| Crystal | Case | Method | Remark | Result |
|---|---|---|---|---|
| SiOCH model surface of methylated a-SiO2 (2.8 Si-CH3/nm², 1.4 OH/nm²) | reaction O-H* + SiMe3Cl → O-SiMe3* + HCl (SiMe3Cl = chlorotrimethylsilane), cell footprint 1.45 nm², gas pressure set to 10 Pa | transition-state theory on r2SCAN+rVV10 | not checked against measurements; one patch of a glass that a learned potential made; the slab may have a lower form | E_A (Arrhenius) for volatile product desorption at 250 °C 0.27 eV; lg(A/s⁻¹), desorption of the gaseous product, T = 250 °C 14.9; log10 of the desorption rate constant of the gaseous product in s⁻¹ at 250 °C 12.3 |
| amorphous Al2O3 film surface with an areal OH density of 7.2/nm² | reaction O-H* + MoO2Cl2 → O-MoO2Cl* + HCl at a full inhibitor layer of pyrrole (bound by pyrrole + OH* → C4H4N* + H2O; 2.7 per nm²), less one molecule per cell,, cell footprint 1.11 nm², gas pressure set to 10 Pa | transition-state theory on r2SCAN+rVV10 | not checked against measurements; one patch of a glass that a learned potential made; the slab has a lower form; with estimated vibrations | E_A (Arrhenius) for volatile product desorption at 400 °C 0.42 eV; lg(A/s⁻¹), desorption of the gaseous product, T = 400 °C 15.1; log10 of the desorption rate constant of the gaseous product in s⁻¹ at 400 °C 11.9 |